First-principles data

formula & space group & case & theory & remark & result \\
\hline
HfO2 & Pca21 & Sc_Hf-F_O complex, charge +1, spin 1/2, on the O site with 3 Hf at a mean 2.10 Å, about C1 symmetry, nucleus: O with 2 Hf at 2.14 to 2.24 Å and 1 Sc at 2.27 Å, with the most spin & r2SCAN on HSE06 geometries & a lower, rearranged state exists; the electron may be partly the host's own & ¹⁷O CQ -11.5 MHz; local spin population from Voronoi analysis 0.695 electrons \\
CH3F* → CH3* + F* over the clean Al-terminated D023-ZrAl3(110) surface & - & - & rev-vdW-DF2 & - & C–F distance in the transition state, breaking bond 1.85 Å; magnitude of the TS imaginary frequency with the slab atoms held fixed 509 cm-1; net Bader charge of the adsorbate at the transition state -0.46 e; ZPE correction to the forward barrier -0.10 eV \\
clean Rh(111) single-crystal surface & - & ordered monolayer of the phosphonic acid C11H26NO3P (R-PO(OH)2 → RPO3H* + ½ H2, R = 11-aminoundecyl), Γ = 4.02 molecules nm⁻², 1/cell & rev-vdW-DF2 & this kind of calculation missed its lab check & height of the monolayer's topmost atom above that of the uncoated surface, excluding hydrogen atoms 13.1 Å \\
wurtzite GaN & P63mc & N_i-Mn_Ga complex, energetically preferred configuration in each charge state & DFT-r2SCAN & not checked against measurements & lowest diagonal component of the elastic dipole tensor in its principal axes, for charge state +1 and a Fermi level at the valence band edge (positive if it swells the crystal) 4.7 eV; intermediate principal value of the elastic dipole tensor (positive = expansive) for charge state +1, Fermi level at the VBM 14.2 eV; maximum eigenvalue of the elastic dipole tensor Pij for q = +1 and EF = E_VBM (positive = expansive) 20.2 eV \\
cubic rocksalt (B1) AlN with indium and lutetium substituting 4.17% and 4.17% of the cations, respectively & - & 0 GPa, Al44In2Lu2N48 quasirandom supercell, single configuration & DFT-PBEsol & the same calculation in r2SCAN+rVV10 missed its lab check & energy referenced to the wurtzite polymorph 261.1 meV per formula unit \\
hydroxylated α-Al2O3(0001), with 15.3 bridging OH per nm² & - & reaction O-H* + TaF5 → O-TaF4* + HF (first ligand exchange), 1.37 nm² cell & r2SCAN+rVV10 & charges from the smooth valence density & transition-state Bader charge of the reacting hydrogen atom 0.70 e; transition-state Bader charge of the reacting tantalum atom 3.15 e; transition-state Bader charge of the reacting fluorine atom -0.76 e \\
(001) CuCl2 surface & - & reaction Cu(NMe2)* + Cl* → Cu vacancy + CuCl(NMe2)(g) at a top Cu atom (originally bonded to 4 Cl), surface unit cell of 1.67 nm² & HSE06-D3(BJ)//r2SCAN+rVV10 & not checked against measurements; a lower magnetic state may exist; its electronic state is in doubt & desorption energy (E_des) of the etch product 2.80 eV \\
AbC AcB-stacked PtSSe on SnS2, with PtSSe ordered S-Pt-Se from the bottom & - & bottom-up stacking notation, uppercase anions, strained into a commensurate 1×1 cell & optB86b-vdW & not checked against measurements & VBM energy with the top-side vacuum level set to zero -5.551 eV; conduction band minimum relative to the top vacuum level -4.647 eV \\
SiO2(101) (α-cristobalite, 4.9 single silanols/nm²) & - & band of the wag of NH2 bonded to Hf (one mode per cell) at the reacting site after the step O-HfBr3* + NH3 → O-HfBr2(NH2)* + HBr (earlier: HfBr4 binds at O-H and loses Br as HBr), 1.6 nm² supercell & r2SCAN+rVV10 & the product may have lower forms; less sure, as it couples to atoms that were held & weight of the assigned motion in the band 69 % \\
amorphous InGaZnO4 with a surface OH density of 6.9 nm⁻² & - & band of the Zr-Cl stretch of Cl bonded to Zr (one mode per cell) at the reacting site before the step O-ZrCl3* + H2O → O-ZrCl2(OH)* + HCl (earlier: ZrCl4 binds at O-H and loses Cl as HCl), 1.2 nm² supercell & r2SCAN+rVV10 & one small patch, and a learned potential made the glass; other bonds also changed, which the equation doesn't show & average interatomic distance in the bonds that stretch 2.349 Å; axial component of the bond's Cartesian interatomic force constant 14.2 eV/Å² \\
Ge(001) surface with a 2×1 surface unit cell and Cl termination & - & reaction SiH2(g) + Cl* → SiH2Cl* (insertion in a surface bond) at a surface Ge atom, surface cell area 2.56 nm² & rev-vdW-DF2//r2SCAN+rVV10 & not checked against measurements; a barrierless path may exist; a lower path may exist; other bonds change too & reaction barrier referenced to the starting point of the path 0.97 eV; energy barrier of the reverse step 2.19 eV \\
the reaction C2H6* → 2 CH3* on Si-terminated Mo5Si3(110) & - & - & harmonic transition-state theory on optB88-vdW//rev-vdW-DF2 & the same calculation in rev-vdW-DF2 missed its lab check on barriers & decadic logarithm of the forward rate coefficient in s⁻¹ at 200 °C -13.8; decadic logarithm of the forward rate coefficient in s⁻¹ at 300 °C -9.2; decadic logarithm of the forward rate coefficient in s⁻¹ at 400 °C -5.9; log₁₀(k_−1/s⁻¹), reverse step, per site with θ = 1 for each reacting adsorbate, T = 300 °C -9.0; log10 γ at 300 °C, γ = reaction probability per gas-surface collision -20.4 \\
β-Ga2O3 & C2/m & Ti_Ga-F_O complex, charge +1, spin 1/2, on the O site with 3 Ga at a mean 1.91 Å and the Ga site with 6 O at a mean 2.00 Å, about C1 symmetry, nucleus: Ga with 6 O at 1.93 to 2.09 Å, 3.03 Å from the atom with the most spin & DD-PBE0 on HSE06 geometries & the isotropic part lacks core polarization & isotropic hyperfine parameter a(⁶⁹Ga) 127 MHz; Ga-69 dipolar hyperfine constant A_dip (A∥ = A_iso + 2A_dip) 1.57 MHz \\
β-Si3N4(0001) slab with 6.0 NH2 and 6.0 NH surface sites per nm² & - & reaction N-Ta(NtBu)(NEt2)2* + N2H4 → N-Ta(NtBu)(NEt2)(NHNH2)* + HNEt2 (co-reactant's ligand exchange; following N-H* + Ta(NtBu)(NEt2)3 → N-Ta(NtBu)(NEt2)2* + HNEt2; the grafted Ta is bonded to one NH of the surface), 1.50 nm² surface cell & transition-state theory on HSE06-D3(BJ)//r2SCAN+rVV10 & r2SCAN+rVV10 missed its lab check on barriers; a higher saddle may lie on the way & base-10 logarithm of the forward reaction rate (s⁻¹ per vacant site) for the gaseous reactant at 1 Torr and 100 °C -6.3; base-10 logarithm of the forward reaction rate (s⁻¹ per vacant site) for the gaseous reactant at 1 Torr and 200 °C -4.8; base-10 logarithm of the forward reaction rate (s⁻¹ per vacant site) for the gaseous reactant at 1 Torr and 300 °C -3.8; base-10 logarithm of the forward reaction rate (s⁻¹ per vacant site) for the gaseous reactant at 1 Torr and 400 °C -3.0; log10(k/s⁻¹) from the adsorbed state at 100 °C -1.3; log10(k/s⁻¹) from the adsorbed state at 200 °C 1.4 \\
RuCl2(CO)3* → RuCl2(CO)2* + CO* on CH3-precovered Ru(0001) (3.9 CH3/nm²) & - & 1.02 nm² surface supercell & rev-vdW-DF2 & this method missed its lab check on clean surfaces' barriers & apparent activation energy relative to the gas-phase reactant -4.11 eV; coverage-induced shift of the transition-state energy from its clean-surface value, both relative to the gas phase 0.53 eV \\
the aqueous reaction HBr + Al(OH)2(NH2)(H2O) → NH3 + AlBr(OH)2(H2O) & - & undissociated molecules at 1 mol/L in pure water, no explicit solvent & PBE0-D3(BJ)/SMD//B3LYP-D4 & checked against only a few measurements & ΔG of reaction (25 °C) -12.8 kJ/mol \\
surface step Ir(COD)* → Ir(cyclo[CCH2CH2CHCHCH2CH2CH])* + H* on Ir(100) & - & cod: 1,5-cyclooctadiene & r2SCAN+rVV10//rev-vdW-DF2 & this method puts whole depositions too far uphill & ΔE_rxn (species adsorbed separately) -0.46 eV \\
non-crystalline In–Ga–Zn oxide with [In]:[Ga]:[Zn] = 3:2:1 & - & O atom (of a hydroxyl; neighbours In at 2.09 Å (which has 5 O), In at 2.19 Å (6 O); H at 0.985 Å; 0.98 Å from the defect) at interstitial H (charge +1; as a hydroxyl; nearest metals In at 2.5 Å, In at 2.7 Å, In at 2.7 Å, In at 2.9 Å and Ga at 2.9 Å), convolved with a 1 eV broadening function, energies calibrated on the observed peak of ZnO & r2SCAN with half a core hole & such values missed their lab check; a learned potential made the glass & O K-edge onset energy (σ = 0.25 Mb) 533.58 eV; spectral centroid Ec of the oxygen K-edge absorption in the range 528 to 548 eV 539.88 eV; photon energy of the 1st of 2 absorption maxima at the oxygen K edge 536.4 eV; O K-edge NEXAFS peak energy (2nd peak out of 2) 539.8 eV \\
reaction Ni(Cp)* → Ni(cyclo[CCHCHCHCH])* + H* on Al-terminated NiAl(100) & - & - & rev-vdW-DF2 & this method missed its lab check & barrier height from the adsorbed reactant to the transition state 1.44 eV \\
diamond cubic Si & - & Ni_i-Sn_Si complex, overall spin moment 1 μB when the defect charge is +1, 0 μB when it is 0 & DFT-HSE06 & the pair isn't bound at some charges & mass-weighted atomic displacement between the relaxed +1 and 0 charge states 1.73 amu^½ Å; maximum ionic displacement between the +1 and 0 charge states 0.18 Å \\
AlN(10-10), clean surface & - & band of the symmetric N-C stretch of CH3 bonded to N (the higher in wavenumber of 2 such; 3 modes per cell) at the reacting site after the step Hf(NMe2)4 → Hf(NMe2)3* + NMe2*, 0.9 nm² supercell & rev-vdW-DF2 & not checked against measurements; the product may have lower forms & infrared intensity I⊥ (per cell, field perpendicular to the surface plane) 37 km/mol \\
non-crystalline In–Ga–Zn oxide with [In]:[Ga]:[Zn] = 5:1:6 & - & O atom (bonded to 1 In, 1 Ga and 2 Zn; 3.52 Å from the defect) at an O vacancy holding two H (charge +2; as one H on metal and a hydroxyl; the missing O was bonded to 4 Zn; nearest metals Zn at 1.9 Å, Zn at 1.9 Å, Zn at 2.0 Å, Zn at 2.0 Å and Ga at 3.6 Å) & HSE06 on r2SCAN geometries & such values missed their lab check; a learned potential made the glass & ¹⁷O quadrupole coupling C_Q (eQV_zz/h) 2.95 MHz \\
Ni2Si & Pnma & Ru_i & RPBE on r2SCAN geometries & not checked against measurements; it pushes an atom of Ni off its site & E_sol(Ru) vs. bulk Ru 2.76 eV \\
SiO2 on (1-100) 4H-SiC & - & O atom (bonded to 1 C at 1.45 Å and 1 Si at 1.63 Å with an angle of 118°; 2.6 Å from the defect's centre; 1.0 Å into the amorphous SiO2 from the interface) at a Si dangling bond (backed by three C) (charge -1; 0.2 Å into the 4H-SiC from the interface) in a stack & PBEsol ΔSCF on HSE06 geometries & atoms' shifts narrowly missed their lab check; one small model of the interface & O 1s core-level shift relative to the same atom in the defect-free structure -1.10 eV; initial-state O 1s binding energy shift relative to the same atom in the defect-free structure -0.81 eV; O 1s chemical shift due to final-state effects, relative to the same atom in the defect-free system -0.29 eV \\